[r²SCAN] Cu3SrBa2O7 [#47], (013)-oriented surface: surface formation energy = 0.95 J/m²
[AFQMC on cohesion (with the RPA's size correction)] P2ON2F2 [#43]: AFQMC cohesive energy = 4.59 eV atom⁻¹, proportion of the cohesion energy arising from correlation effects = 43 %
[r²SCAN] Pd5CoSi2 [#31], (110)-oriented surface: surface formation energy = 1.54 J/m²
[r2SCAN+U] Sr2CuTaO6 [R-3]: calculated density = 7.02 g/cm³, formation energy with respect to competing phases = 26 meV atom⁻¹
[r²SCAN] ZrCa3O5 [#63]: calculated density = 3.95 g/cm³, formation energy with respect to competing phases = 80 meV atom⁻¹, cohesive energy = 6.26 eV atom⁻¹
[r2SCAN+rVV10] TlKBr4 [#88], (114)-oriented surface: surface formation energy = 0.19 J/m²
[r²SCAN] YVNi [P-4m2]: mean atomic volume = 17.3 Å3/atom
[r2SCAN+rVV10] BeScPS [#156]: calculated density = 2.88 g/cm³, formation energy with respect to competing phases = 105 meV atom⁻¹, cohesive energy = 5.05 eV atom⁻¹
[r²SCAN] Mn2VO5 [C2/c]: bulk elastic modulus = 117 GPa
[HSE06] CdNa2OF2 [#139]: computed Eg (direct) = 3.78 eV, bandgap calculated with spin–orbit coupling (SOC) = 1.74 eV
[r2SCAN+rVV10] YZn3GaBi4 [P1]: mean atomic volume = 25.6 Å3/atom
[r²SCAN] LiAg2AsO4 [P-42c]: calculated density = 5.65 g/cm³, formation energy with respect to competing phases = 54 meV atom⁻¹, cohesive energy = 3.81 eV atom⁻¹